Task: estimate the DFT-r2SCAN result for Ag1 Pt4 Zn5 [#123].
Answer: lattice parameter a 2.856 angstrom, cell length c 17.73 angstrom, calculated density 13.96 g/cm^3, nearest-neighbor distance averaged over all atoms 2.663 angstrom and minimum nearest-neighbour distance 2.633 angstrom

Task: estimate the DFT-r2SCAN result for Cd<sub>In</sub> (site 1 of 5) in Al1 As4 In5 P2 [#1] (1 out of 15).
Answer: lattice parameter a 4.199 angstrom, lattice parameter b 8.438 angstrom, cell length c 9.454 angstrom, average bond length at the dopant site (4 nearest neighbors) 2.601 angstrom and relative change in volume per atom -0.139 %

Task: estimate the DFT-r2SCAN result for Mo<sub>Sc</sub> in C3 Sc4 [#220] (1 out of 16).
Answer: lattice parameter a 7.176 angstrom, average bond length at the dopant site (3 nearest neighbors) 2.115 angstrom and relative change in volume per atom -1.783 %

Q: What does DFT-HSE06 give for As<sub>S</sub> (site 2 of 3) in Mg6 S5 Se1 [#12] (1 out of 20)?
A: The lattice parameter a is 6.403 angstrom, the lattice parameter b is 11.17 angstrom, the cell length c is 6.472 angstrom, the average bond length at the dopant site (6 nearest neighbors) is 2.699 angstrom and the relative change in volume per atom is 0.949 %.